Simulation summary

Task: estimate the HSE12 result for the (110) surface of KAuC2 (space group P4/mmm) (6.0 Å film) (remark: doubtful: it includes the strain energy of another functional's geometry).
Answer: surface energy γ 0.1 J m-2

Q: What does HSE give for an orthorhombic Nb8Ge(110) slab (space group Fmmm) (8.3 Å film) (remark: doubtful: it includes the strain energy of another functional's geometry)?
A: The surface energy γ is 2.3 J m-2.

Q: What does r²SCAN give for a tetragonal PtIn5(110) slab (space group I4/mcm) (7.0 Å film)?
A: The surface energy γ is 0.6 J m-2.

Q: What does GGA-PBEsol give for a tetragonal NiAu2(110) slab (space group I4/mmm) (6.0 Å film)?
A: The surface energy γ is 1.6 J m-2.

Q: What does HSE give for a tetragonal Nb8Co(100) slab (space group I4/mmm) (14.4 Å film) (remark: doubtful: it includes the strain energy of another functional's geometry)?
A: The surface energy γ is 2.0 J m-2.

Task: estimate the GGA-PBEsol result for a tetragonal MgTaGe(001) slab (space group P4/nmm) (14.0 Å film).
Answer: surface energy γ 0.9 J m-2

Q: What does MS1 give for a monoclinic Ta2Pd4Au3(100) slab (space group C2/m) (8.4 Å film) (remark: doubtful: it includes the strain energy of another functional's geometry)?
A: The surface energy γ is 2.4 J m-2.

Task: estimate the HSE result for the (10-10) surface of MgYPd4Sn2 (space group R-3m) (6.7 Å film) (remark: doubtful: it includes the strain energy of another functional's geometry).
Answer: surface energy γ 1.2 J m-2

Q: What does GGA-PBEsol give for a rhombohedral MgLaPd2(10-10) slab (space group R-3m) (7.8 Å film)?
A: The surface energy γ is 1.2 J m-2.

Task: estimate the GGA-PBEsol result for a monoclinic CaIn3Bi2(110) slab (space group C2/c) (11.2 Å film).
Answer: surface energy γ 0.4 J m-2

Q: What does SCAN give for a trigonal NaIrS2(10-10) slab (space group P-3m1) (9.4 Å film) (remark: doubtful: it includes the strain energy of another functional's geometry)?
A: The surface energy γ is 0.9 J m-2.

Task: estimate the GGA-PBEsol result for an orthorhombic Mg3SSe2(010) slab (space group Immm) (10.7 Å film).
Answer: surface energy γ 0.4 J m-2